crystal & space group & case & method & workfunction [eV] \\
\hline
Ti$_2$P(10$\bar{1}$0) surface & P$\bar{6}$2m & Ti termination above P, Ti and Ti$_2$P & r²SCAN & 3.99 \\